monoclinic ordered GaAs0.625Sb0.375 in Cm; PBE; volume 26.2 Å³ per atom